Computed values

compound  space group  case  theory  remark  result
body-centered cubic lithium metal  -  orientation-averaged, single crystal, diffuse surface scattering (p = 0)  PBEsol + a Boltzmann size-effect model  -  thin-film resistivity at 295 K (5 nm thick) 21.7 μΩ cm; thin-film resistivity at 295 K (10 nm thick) 16.7 μΩ cm; thin-film resistivity at 295 K (20 nm thick) 13.9 μΩ cm; thin-film resistivity at 295 K (50 nm thick) 12.1 μΩ cm
SrPt3Al2  P6/mmm  (0001) top surface, current in that plane and perpendicular to [11-20], single crystal with fully diffuse surfaces  PBEsol + a Boltzmann size-effect model  not checked against measurements; its bulk resistivity comes from a calculation that missed its lab check; the lattice has imaginary phonons at 295 K in one or more functionals  thin-film resistivity at 295 K (5 nm thick) 50.5 μΩ cm; thin-film resistivity at 295 K (10 nm thick) 40.0 μΩ cm; thin-film resistivity at 295 K (20 nm thick) 33.7 μΩ cm
calcium nickel nitride  P4₂/mmc, #131  orientation-averaged, single crystal, diffuse surface scattering (p = 0)  PBEsol + a Boltzmann size-effect model  not checked against measurements; its bulk resistivity comes from a calculation that missed its lab check  thin-film resistivity at 295 K (5 nm thick) 138 μΩ cm; thin-film resistivity at 295 K (10 nm thick) 89.5 μΩ cm; thin-film resistivity at 295 K (20 nm thick) 62.1 μΩ cm; thin-film resistivity at 295 K (50 nm thick) 43.8 μΩ cm
Ta₃Be₂  P4/mbm, #127  (110) single crystal, transport along [001], fully diffuse surface scattering (p = 0)  r2SCAN + a Boltzmann size-effect model  not checked against measurements; its bulk resistivity comes from a calculation that missed its lab check; the phonons aren't converged  thin-film resistivity at 295 K (5 nm thick) 26.2 μΩ cm; thin-film resistivity at 295 K (10 nm thick) 23.7 μΩ cm; thin-film resistivity at 295 K (20 nm thick) 22.5 μΩ cm